Calculated properties

With DFT-r2SCAN, we obtain for Zr3NO (space group R-3, #148) an a of 5.642 Å, a c-axis lattice parameter of 15.71 Å, a crystallographic density Dx of 6.987 g cm⁻³ and an average nearest-neighbour interatomic distance of 2.252 Å.

Calculations on BeSe (space group P-3m1, #164) with rev-vdW-DF2 yield an a of 3.649 Å, a c-axis lattice parameter of 6.378 Å, a crystallographic density Dx of 3.973 g cm⁻³ and an average nearest-neighbour interatomic distance of 2.235 Å. Measurements on BeSe (sphalerite, F-43m) find a density of 4.315 g/cm³.

Calculations on BaSr5Au4Zn4As8 (space group C2/m) with DFT-r2SCAN yield an a of 32.68 Å, a b-axis length of 4.425 Å, a c-axis lattice parameter of 7.644 Å, a crystallographic density Dx of 6.872 g cm⁻³, an average nearest-neighbour interatomic distance of 2.738 Å and a ∠(a, c) of the conventional cell of 103.5 °.

With DFT-r2SCAN, we obtain for PbIr (space group P63/mmc, #194) an a of 4.149 Å, a c-axis lattice parameter of 5.663 Å, a crystallographic density Dx of 15.71 g cm⁻³ and an average nearest-neighbour interatomic distance of 2.782 Å. In experiments on it, a = 3.993, c = 5.566 Å (NiAs type, 298 K).

With r²SCAN+D3(BJ), we obtain for Sb2STe2 (space group Cm, #8) (at a pressure of 3 GPa) an a of 14.65 Å, a b-axis length of 4.056 Å, a c-axis lattice parameter of 9.216 Å, a crystallographic density Dx of 6.457 g cm⁻³, an average nearest-neighbour interatomic distance of 2.713 Å and a shortest Te nearest-neighbour distance of 2.801 Å.

Calculations on La2YScO6 (space group P-6m2) (-2% uniaxial strain along [0001]) with DFT-HSE06 yield an a of 6.075 Å, a c-axis lattice parameter of 6.029 Å, a crystallographic density Dx of 4.375 g cm⁻³, an average nearest-neighbour interatomic distance of 2.244 Å, a shortest Sc nearest-neighbour distance of 2.197 Å and a distance from Sc to its farthest first-shell neighbor of 2.197 Å.

With DFT-HSE06, we obtain for VMg2O3 (space group Immm, #71) (+2% uniaxial strain parallel to [010]) an a of 2.955 Å, a b-axis length of 4.338 Å, a c-axis lattice parameter of 9.011 Å, a crystallographic density Dx of 4.242 g cm⁻³, an average nearest-neighbour interatomic distance of 2.087 Å and a shortest O nearest-neighbour distance of 2.066 Å.

With DFT-r2SCAN, we obtain for CoRu8Nb2Ta (space group Cm, #8) (-0.5% biaxial strain parallel to (001)) an a of 9.381 Å, a b-axis length of 5.423 Å, a c-axis lattice parameter of 6.690 Å, a crystallographic density Dx of 12.04 g cm⁻³, an average nearest-neighbour interatomic distance of 2.692 Å and a shortest Ru nearest-neighbour distance of 2.681 Å.